argyrodite Li<sub>6</sub>PO<sub>5</sub>Cl; DFT-PBEsol; electron effective mass: 0.58 m_e